At the ωB97M-V//PBE0-D3(BJ) level, the gas-phase reaction Ge(NEtMe)4 + HF → GeF(NEtMe)3 + HNEtMe (remark: not checked against measurements) shows a 298 K reaction enthalpy of -55.0 kJ mol⁻¹, a Gibbs free energy of reaction at 298 K and 1 bar of -76 kJ mol⁻¹, a Gibbs free energy of reaction at 500 K and 1 bar of -90 kJ mol⁻¹ and a Gibbs free energy of reaction at 700 K and 1 bar of -104 kJ mol⁻¹.
According to PBEsol, a single silicon atom adsorbed on the Hf/Si-terminated (110) face of HfSi in the FeB structure (non-reconstructed surface) (remark: the same calculation in r2SCAN missed its lab check on pure metals' adatoms; another, rearranged cut of this plane is lower; this ideal face wouldn't be stable in equilibrium) has a migration energy barrier in the [001] direction of 1.63 eV and an Em⊥, migration barrier perpendicular to the [001] direction of 1.56 eV.
At the r2SCAN-D4//ωB97X-D3(BJ) level, the gas-phase dissociative ionization e⁻ + Mo(C4H6)(CO)3 → Mo(C4H6)(CO)2⁺ + CO + 2 e⁻ (ligand: butadiene) (remark: not checked against measurements; a ground state's spin is unsure) shows an Eth (thermochemical, 0 K) of 9.34 eV.
According to r2SCAN+rVV10//rev-vdW-DF2, the reaction SiI2OCH(CH2N(CH3)2)(CH3)* → dmap* + SiI2* on Si-terminated NiSi2(111) (dmap: 1-dimethylamino-2-propoxide) (remark: the same calculation in rev-vdW-DF2 missed its lab check; the saddle has no imaginary mode on a rigid slab; a reactant or product has no intact minimum) has an ETS − EIS, with the adsorbed reactant as initial state of 0.74 eV.